Calculated properties

gaseous GeF2I2, name: difluorodiiodogermane / r²SCAN-D4//ωB97X-D3(BJ) (remark: this method's mean absolute error is over its lab check's limit) / vertical ionization energy 9.83 eV
amorphous SiO2 with 4.1 OH per nm², reaction [C8H11O2Si]* + Mo(CO)6 → [C8H11O2Si]Mo(CO)5* + CO at a full inhibitor layer of trimethoxy(phenyl)silane (bound by SiPh(OMe)3 + H* → SiC8H11O2* + CH4O; 2.1 per nm²), less one molecule per cell,, 1.45 nm² cell / HSE06-D3(BJ)//r²SCAN+rVV10 (remark: not checked against measurements; one patch of a glass that a learned potential made; the reference layer relaxed to a lower form; the slab has a lower form) / transition-state energy (relative to the separated reactants) 0.94 eV / activation barrier (from the adsorbed state) 1.83 eV / reaction energy (from the separated reactants to the adsorbed products) 0.37 eV / reaction energy (from the separated reactants to the separated products) 0.58 eV
gas-phase dissociative ionization e⁻ + ZrCl3(dmp) → ZrCl2(dmp)⁺ + Cl + 2 e⁻, dmp: 3-dimethylaminopropyl / B2GP-PLYP-D3(BJ)//ωB97X-D3(BJ) (remark: not checked against measurements) / thermochemical threshold energy at 0 K 10.51 eV
oxygen vacancy with incorporated sulfur near the interface between amorphous HfO$_2$ and the amorphous In$_3$GaZn$_2$O$_8$ beneath it, at a depth of 0.1 Å in amorphous HfO$_2$ from interface 1 / hybrid DFT (HSE06) (remark: one site in one model; the glass itself may hold the carrier; includes a wider rearrangement of the stack; this method missed its lab check) / transition level above valence band of amorphous In3GaZn2O8 (+4/+2) 1.51 eV / transition level above valence band of amorphous In3GaZn2O8 (+2/0) 1.59 eV
extra S atom on the surface of free-standing puckered monolayer SnS / r²SCAN+rVV10 (remark: not checked against measurements) / formation energy when neutral (from α-S) 0.27 eV / formation energy when neutral (Sn-rich) 1.04 eV / formation energy when neutral (S-rich) 0.27 eV
atomic Al adsorbed on Al/Ni-terminated NiAl(110) precovered with 10.7 O per nm², periodic surface cell of 0.94 square nanometres / rev-vdW-DF2 (remark: this method missed its lab check on clean surfaces) / formation energy (against Al(s)) -1.28 eV / change in adsorption energy from the clean surface (positive if weaker) -1.46 eV
CF$_3$ adsorbed at the fluorinated (0001) face of α-Al$_2$O$_3$, 15.3 bridging F per square nanometre, not dissociated, surface concentration 0.73E14 cm-2 / r²SCAN+rVV10 / shortest nonbonded distance from adsorbate F to surface F 2.94 Å / largest change in C-F bond length on adsorption 0.000 Å
clean GaAs(110), reaction HfCl4 → HfCl3* + Cl* (dissociative adsorption), 1.35 nm² simulation cell / ωB97M-V//r²SCAN+rVV10 (remark: not checked against measurements) / adsorption energy before reaction (negative if bound) -1.28 eV / reaction energy (from the separated reactants to the product) -0.90 eV
amorphous Ga2O3, Ga atom (bonded to 5 O at 1.88 to 2.03 Å), defect-free, quenched sample 1 / DFT (r2SCAN) (remark: such values missed their lab check; a learned potential made the glass) / quadrupole coupling C_Q of ⁷¹Ga 9.3 MHz / field-gradient asymmetry η 0.57
tetragonal (P42/nmc) phase of Hf$_{0.5}$Zr$_{0.5}$O$_2$ doped with Sr on 6.25% of cation sites, with 3.12% of the O sites vacant for charge compensation, in-plane lattice fixed to the polar phase's (111) plane at +2% biaxial strain, most stable orientation of this phase, one Hf$_{15}$Zr$_{15}$Sr$_2$O$_{62}$ special quasirandom structure / DFT (PBEsol) (remark: not checked against measurements; the tetragonal cell is distorted, and is tetragonal only on average) / shortest edge of the pseudocubic cell 5.109 Å / middle edge of the pseudocubic cell 5.174 Å / longest edge of the pseudocubic cell 5.178 Å
gas-phase reaction InH2(NH2) → InH2 + NH2 / PBE0-D3(BJ) / In-N distance to the leaving ligand in the reactant 2.009 Å / total Wiberg-Mayer bond order to the leaving ligand 1.03 / relaxed force constant of the bond that breaks 306 N/m / Bader charge on the leaving ligand in the reactant -0.56 e / electronic dissociation energy to unrelaxed fragments 337 kJ/mol
gas-phase reaction SiBr(NMe2)3 → SiBr(NMe2)2 + NMe2 / a collision-limit estimate on r²SCAN-D4//PBE0-D3(BJ) (remark: not checked against measurements) / log10 of an upper bound on the high-pressure rate constant in s⁻¹ (200 °C) -20.3 / log10 of an upper bound on the high-pressure rate constant in s⁻¹ (300 °C) -13.3 / log10 of an upper bound on the high-pressure rate constant in s⁻¹ (400 °C) -8.3
anatase cell of 8 TiO$_2$ units with 2 Al and 2 Ta occupying Ti positions, minimum-energy configuration among those examined, symmetry C222, at zero applied stress, ideal anatase axes ordered a ≤ b / DFT-LDA (remark: the same calculation in PBEsol on the r2SCAN+rVV10 structure missed its lab check) / optical permittivity along a 5.49 / optical permittivity along b 5.49 / optical permittivity along c 5.19
oxidative addition reaction Ru(CO)$_3$ + CH$_4$ → RuH(CH$_3$)(CO)$_3$ in the gas phase / ωB97X-D3(BJ) / Hirshfeld charge on the Ru in the first reactant 0.20 e / C-H distance (reacting bond in the second reactant) 1.10 Å / C-H Mayer bond order (reacting bond in the second reactant) 1.00 / Hirshfeld charge on the C in the second reactant -0.17 e
wurtzite Ga0.75Sc0.25N with compensating vacancies on 2.08% of the cation sites and compensating vacancies on 2.08% of the N sites, stress-free, one quasi-random Ga35Sc12N47 cell / DFT-LDA (remark: not checked against measurements) / static permittivity perpendicular to c (at fixed strain) 10.80 / static permittivity along c (at fixed strain) 13.06
Mo(110) (clean surface), reaction [C4H9O3P]H* + MoCl5 → [C4H9O3P]MoCl4* + HCl at a full inhibitor layer of butylphosphonic acid (bound by BuPO3H2 → PC4H10O3* + ½ H2; 5.9 per nm²), 1.54 nm² slab cell, gas phase at 10 Pa / transition-state theory on r²SCAN+rVV10 (remark: not checked against measurements; each molecule is taken to wait as the bound ion; from a constrained structure, not a true saddle; with estimated vibrations) / log10 of the reaction probability per collision (400 °C) -30.3